First-principles data

Formula	Case	Functional	Remark	Result
single Ru adatom at a B step (with a triangular microfacet) of fcc Co(111)	-	RPBE	the same calculation in r2SCAN+rVV10 missed its lab check on barriers	migration barrier on the upper terrace, by hopping 0.104 eV; diffusion barrier for hopping along the lower step edge 0.273 eV; descent saddle-point energy for the hop mechanism, relative to the upper-edge adsorption site 0.905 eV; excess energy of the hop-down transition state over the terrace-hop transition state 0.837 eV; Ea for step descent by exchange (initial state at the upper step edge) 0.164 eV; ES barrier for descent by exchange, E_saddle(step) − E_saddle(terrace) 0.096 eV
InP	Mn incorporated on the In sublattice, -1 charge state with 5 unpaired e⁻, excluding scattering by free carriers	r2SCAN + T-matrix and Boltzmann transport	this method missed its lab check on dopants that give free carriers; the defect's scattering is probably a little low; leaves out scattering by the defect's spin or reorientation; the change in the bonds probably reaches beyond the atoms calculated	phonon thermal conductivity at 300 K and a defect density of 1 × 10¹⁷ cm⁻³ 64.1 W/(m·K); 300 K lattice thermal conductivity at a defect density of 1E18 cm-3 63.5 W/(m·K); lattice thermal conductivity κl (300 K, 1e19 defects/cm³) 58.0 W/(m·K); κ_latt(300 K) at a defect concentration of 1×10²⁰ cm⁻³ 36.5 W/(m·K); lattice part of the thermal conductivity at 300 K with 1 × 10²¹ defects per cm³ 15.3 W/(m·K)
gas-phase reaction e + GeCl₂(NH₃) → NH₃⁺ + GeCl₂ + 2e	-	PBE0-D3(BJ)//ωB97X-D3(BJ)	not checked against measurements	thermodynamic energy threshold E_thr at 0 K 10.90 eV
splitting of Ni(CH₂CHCH₂)(CH₂CHCH)* into Ni(CH₂CHCH₂)* + CH₂CHCH* on the mixed aluminum/nickel-terminated NiAl(110) surface	-	rev-vdW-DF2	the saddle has no imaginary mode on a rigid slab	Ni-C bond length in the transition state (breaking bond) 2.72 Å; net Bader charge of the adsorbate at the transition state -1.88 e; change in forward activation energy on including zero-point energy -0.06 eV
Cl dopant at the O site of amorphous Ga-Zn-O with cation ratio Ga:Zn = 2:1	relative to half a molecule each of Cl₂ and O₂, electron chemical potential at the CBM, O site with original nearest neighbours Ga at 1.84, 1.88 Å and Zn at 1.96 Å	r2SCAN	a learned potential made the glass; not checked against measurements; one site in one model	charged-state formation energy (q = +1) 1.95 eV
low-density a-InGaZnO₄ (ρ = 5.24 g/cm³)	O atom (neighbours Zn at 1.91 Å (which has 4 O), Zn at 1.97 Å (4 O), In at 2.11 Å (6 O)), undefected host, quenched structure no. 3, broadening width 1 eV, energies corrected to reproduce the experimental peak in ZnO	r2SCAN with half a core hole	not checked against measurements; a learned potential made the glass	O K-edge absorption cross section at the 1st of 4 peaks 1.00 Mb; cross section at the 2nd of 4 maxima in the O K-edge NEXAFS 0.99 Mb; absolute height of the 3rd of 4 oxygen K-edge absorption peaks 0.73 Mb; O K-edge XAS peak cross-section (peak 4 of 4) 0.42 Mb
the second transition state in the aqueous cleavage of the Si-O bond of Si(OSi(OH)3)2F-OSi(OH)3 (a cluster model of SiO2) by OH⁻	3 further explicit waters, etchant at 1 mol/L, associative path; at this point: Si-O breaks	B3LYP-D4/C-PCM	-	interatomic distance r(Si-O) for the bond to the departing group 2.268 Å; unsigned wavenumber of the imaginary mode 170 cm-1
clean Cu(111)	surface Cu atom (bonded to 9 Cu, and to F of the adsorbate; level with the adsorbate-free surface's top heavy atom; one of 6 alike) beside reacted SF6 (split into F3S (with no bond to the surface) and 3 × F (on Cu)), surface concentration Γ = 1.14 nm⁻²	RPBE ΔSCF on r2SCAN+rVV10 geometries	its lab check passed, but had no case like this; other products may be lower	Fermi-referenced Cu 2p3/2 XPS binding energy calibrated to a single measured peak 932.41 eV; Cu 2p3/2 relative binding energy (substrate line set to zero) -0.40 eV